Computed values

| Compound | Symmetry | Case | Theory | Remark | Result |
|---|---|---|---|---|---|
| amorphous gallium zinc oxide with an atomic Ga:Zn ratio of 2:1 | - | O atom (bonded to 2 Ga and 1 Zn; 3.20 Å from the defect) at an O vacancy holding two H (charge +2; as one H on metal and a hydroxyl; the missing O was bonded to 3 Ga; nearest metals Ga at 1.6 Å, Ga at 2.0 Å, Ga at 2.7 Å, Ga at 3.4 Å and Ga at 3.4 Å) | r2SCAN meta-GGA | not checked against measurements; a learned potential made the glass; includes a lasting rearrangement of the glass; without the cell's charged background, about 0.2 eV higher per unit of positive charge; with the core hole its sign may differ | initial-state O 1s binding-energy shift (relative to its element's mean in the defect-free film) 0.22 eV; initial-state O 1s binding-energy shift (relative to the same atom without the defect) -0.15 eV |
| gas-phase silyl group transfer between TaCl$_{5}$ and SiH$_{4}$ producing Ta(SiH$_{3}$)Cl$_{4}$ and HCl | - | - | PBE0-D3(BJ)//ωB97X-D3(BJ) | not checked against measurements | reaction enthalpy at 298 K 112.1 kJ/mol |
| SiOCH, modeled as methylated amorphous SiO$_{2}$ with 2.8 Si-CH$_{3}$ and 1.4 OH per nm² | - | reaction O-H* + Ru(dmbd)(CO)3 → O-Ru(CO)3(dmbd·H)* (Ru(dmbd)(CO)3 = tricarbonyl(2,3-dimethylbutadiene)ruthenium) at a full inhibitor layer of (dimethylamino)trimethylsilane (bound by SiMe3(NMe2) + H* → SiC3H9* + C2H7N; 0.7 per nm²), surface cell area 1.45 nm² | ωB97M-V//r2SCAN+rVV10 | not checked against measurements; one patch of a glass that a learned potential made; the slab may have a lower form | reaction energy (from the separated reactants to the adsorbed products) 0.08 eV |
| a-InGaZnO (In:Ga:Zn = 1:1:2) | - | O atom (bonded to 2 In and 2 Zn; 3.54 Å from the defect) at interstitial H (charge +1; as a hydroxyl; nearest metals Ga at 2.4 Å, Zn at 2.5 Å, Zn at 2.6 Å, Zn at 2.8 Å and Ga at 2.9 Å) | LAK on r2SCAN geometries | such values missed their lab check; a learned potential made the glass | quadrupole coupling C_Q of ¹⁷O 3.85 MHz |
| amorphous SiOₓ with x = 1.5 (modelled as Si44O66) | - | reaction Si-Si + HF → Si-F + H-Si of one molecule with one Si-Si bond, at one 2.37 Å bond picked for a low product, with the attacked Si bonded to 3 O and 1 Si, and the leaving Si to 2 O and 2 Si at angles of 99°, 109° and 117° to the bond | r2SCAN+rVV10 | the glass is a bond-switching model; other bonds change too | zero-point correction to the transition-state energy (relative to the free gas and the empty glass) -0.04 eV |
| adsorbed MoO$_{2}$I$_{2}$ on Mo(111) | - | - | r2SCAN+rVV10//rev-vdW-DF2 | the same calculation in rev-vdW-DF2 missed its lab check on binding energies; a bond is so stretched that an adsorbate may be little more than its pieces; some starts fell apart, so it may be short-lived | harmonic free energy of adsorption at 10 Pa (200 °C) -6.57 eV; harmonic free energy of adsorption at 10 Pa (300 °C) -6.27 eV; harmonic free energy of adsorption at 10 Pa (400 °C) -5.98 eV |
| unsupported (001) nanosheet comprising 2 cationic layers of m-ZrO$_{2}$ (P21/c) | - | per face and per 27 Å² cell: 2 O exchanged, each for 2 F | HSE06 on r2SCAN+rVV10 geometries | not checked against measurements; the k-mesh can miss a band edge | ionisation energy (mean of both faces) 10.77 eV; electron affinity (mean of both faces) 4.57 eV; calculated band gap (counting any surface states) 6.20 eV |
| wurtzite GaN with Yb on 8.33% of the cation sites | - | stress-free, one quasi-random Ga44Yb4N48 cell | r2SCAN+rVV10 | - | volume per cation site 23.43 Å³; c/a ratio 1.614; mean internal parameter u 0.3790 |
| gaseous GaCl2(AsH3) | - | name: (arsine)dichlorogallium | ωB97X-D3(BJ) | - | Ga-Cl distance (center to ligand) 2.191 Å; Ga-As distance 2.614 Å; As-Ga-Cl angle 94 degrees; Cl-Ga-Cl angle 114 degrees |
| a-InGaZnO (In:Ga:Zn = 2:2:1) | - | O atom (bonded to 1 In, 1 Ga and 1 Zn at 1.83 to 2.18 Å), pristine structure from quench run 1 | LAK on r2SCAN geometries | such values missed their lab check; a learned potential made the glass | quadrupole coupling C_Q of ¹⁷O -4.34 MHz |
| HfO$_{2}$/SiO$_{2}$/Si(001) stack with Al doping in the dielectric | - | Si dangling bond (backed by three Si) (charge -1; 0.4 Å into the Si from the Si/SiO2 interface at the channel's lower face; nearest its centre are Si at 0.0 Å, Si at 2.3 Å and Si at 2.4 Å) in a stack | PBEsol on HSE06 geometries | atoms' shifts narrowly missed their lab check; one small model of the interface | initial-state Si 2p binding-energy shift caused by the defect (one atom 3.9 Å from the defect's centre, the higher in value of 2 sorts there) -0.21 eV; initial-state O 1s binding-energy shift caused by the defect (one atom 3.9 Å from the defect's centre) -0.23 eV; initial-state Si 2p binding-energy shift caused by the defect (one atom 4.0 Å from the defect's centre) -0.33 eV |
| an O vacancy holding two H in amorphous InGaZnO4 | - | - | DD-PBE0 | a learned potential made the glass; not checked against measurements | standard deviation over sites of the lowest single-hop barrier (charge 0, from two H on metals to one H on metal and a hydroxyl) 0.34 eV; standard deviation over sites of the lowest single-hop barrier (charge 0, H moves among the metals) 0.48 eV |
| gaseous Mo(OH)Cl4I | - | - | ωB97X-D3(BJ) | - | dipole moment 1.80 D |
| Ti$_{5}$Si$_{3}$ | P6$_{3}$/mcm | off-stoichiometric, +0.2 at.% Ti | RPBE + dilute-defect thermodynamics | the same calculation in r2SCAN missed its lab check on diffusion in compounds; a lower path may exist | effective activation energy at 300 °C of diffusion by the Si vacancy, formation plus migration (in the basal plane) 4.93 eV; effective activation energy at 300 °C of diffusion by the Si antisite-vacancy pair, formation plus migration (in the basal plane) 10.35 eV; effective activation energy at 300 °C of diffusion by the Ti antisite-vacancy pair, formation plus migration (in the basal plane) 3.98 eV; effective activation energy at 300 °C of diffusion by the Si interstitial, formation plus migration (in the basal plane) 6.71 eV; effective activation energy at 300 °C of diffusion by the Ti interstitial, formation plus migration (in the basal plane) 4.57 eV |
| second transition state in the aqueous cleavage of the Si-N bond of SiH(NH2)2-NHSiH3 (a cluster model of hydrogen-rich nitride or polysilazane) by HF | - | 3 further explicit waters, etchant at 1 mol/L, associative path; at this point: H transfer | ωB97M-V/SMD//B3LYP-D4 | - | Si-N Wiberg bond order (bond to the leaving group) 0.81; intrinsic atomic orbital charge on the central Si 1.57 e; intrinsic atomic orbital charge on the leaving N -1.18 e |
| adsorbed C$_{2}$H$_{4}$ on Rh(211) | - | - | r2SCAN+rVV10//rev-vdW-DF2 | the same calculation in rev-vdW-DF2 missed its lab check; the slab's lower magnetic state isn't used | adsorption energy (negative if bound) -1.88 eV; formation energy (against CH4(g) and H2(g)) 0.74 eV |
| first intermediate in the aqueous cleavage of the Si-N bond of SiF3-N(SiH3)2 (a cluster model of silicon nitride) by HF with acetic acid | - | 3 further explicit waters, etchant at 1 mol/L, its parts already together, associative path; at this point: adduct | ωB97M-V/SMD//B3LYP-D4 | - | Si-N Wiberg bond order (bond to the leaving group) 0.74; intrinsic atomic orbital charge on the central Si 2.00 e; intrinsic atomic orbital charge on the leaving N -1.34 e |
| CaTiO$_{3}$ (perovskite, 8 f.u. cell, 4 Hf in place of Ti) | - | P1, one SQS, σ$_{ij}$ = 0 | DFT-LDA | not checked against measurements | calculated band gap 2.86 eV |
| single gas-phase pair of neutral Be and Ar atoms | - | lowest state found, referenced to the free atoms | scalar-relativistic Hartree-Fock | not checked against measurements | interaction energy (0.07 Å apart) 9337.7 eV; interaction energy (0.1 Å apart) 5553.7 eV; interaction energy (0.125 Å apart) 3920.9 eV; interaction energy (0.15 Å apart) 2916.5 eV; interaction energy (0.2 Å apart) 1790.9 eV; interaction energy (0.25 Å apart) 1185.7 eV |
| atomic O adsorbed on hydroxylated MgO(111), with 13.1 bridging OH per nm² | - | coverage 1.09 per nm² | r2SCAN+rVV10 | not checked against measurements; at best metastable, as a reacted form is lower in r2SCAN+rVV10 | adsorption energy (negative if bound) -0.90 eV; adsorption energy (against half a free O2 molecule) 1.93 eV |
| bare Si(100), with buckled dimers (p(2×2)) | - | N atom (bonded to 2 N) of intact adsorbed benzotriazole, coverage 0.85 per nm² | r2SCAN on r2SCAN+rVV10 geometries | less sure, as electrons probably drifted into a level that the hole pulls down | Bader charge of N (with the core hole, counting its charge) -0.36 e; adsorbate's gain of Bader electrons with the core hole (which overstates the charge transfer) 0.53 |
| asymmetric 68° boundary between ($\bar{2}$ 1 1 3)- and ($\bar{2}$ 1 1 $\bar{8}$)-terminated grains of hcp Ru | - | - | PBEsol + Landauer transport | the same calculation in r2SCAN missed its lab check | specific resistance 0.683 fΩ m²; mean electron reflection probability (incident from the (-2 1 1 3) grain) 54.5 %; mean electron reflection probability (incident from the (-2 1 1 -8) grain) 54.0 %; Landauer conductance per area 0.7941 ×10¹⁵ S/m² |
| gaseous GaH(OH2)⁺ | - | doublet, cation of: aquahydridogallium | ωB97X-D3(BJ) | - | Ga-H distance (center to ligand) 1.587 Å; Ga-O distance 2.056 Å; H-Ga-O angle 102 degrees |
| AlN | - | aluminum monovacancy, charge -1, spin 1, about Cs symmetry, nucleus: Al with 4 N at 1.86 to 1.90 Å, 1.89 Å from the atom with the most spin | HSE06 hybrid DFT | - | quadrupole coupling eQVzz/h of ²⁷Al -4.63 MHz; field-gradient asymmetry η 0.76; net spin on the atom (in its Voronoi cell) 0.003 electrons; net s spin on the atom (in its PAW sphere) -0.003 electrons; net p spin on the atom (in its PAW sphere) -0.005 electrons; net d spin on the atom (in its PAW sphere) 0.004 electrons |